Computed values

Calculations on a single oxygen vacancy with 2 extra F near the amorphous SiO2/amorphous InGaZnO4 heterointerface (model 2) (1.2 Å from interface 1 on the amorphous InGaZnO4 side) with HISS (remark: one site in one model; shallow levels aren't counted) yield a stable charge state q for any EF in the a-InGaZnO4 gap of 0.00 e. Calculations on vacant O site near the boundary between non-crystalline HfO2 and non-crystalline InGaZnO4 (at a depth of 1.8 Å in amorphous HfO2 from interface 1, 3-fold coordinated by Hf) with r²SCAN (remark: one site in one model; shallow levels aren't counted; a lower structure may be missing) yield a stable charge state q for any EF in the a-InGaZnO4 gap of 2 e. With TASK, we obtain for Sn_Ga defect near the interface between amorphous Al2O3 and the amorphous InGaZnO4 beneath it (0.6 Å from interface 1 on the amorphous InGaZnO4 side) (remark: one site in one model; shallow levels aren't counted) a stable charge state q for any EF in the a-InGaZnO4 gap of 1 e.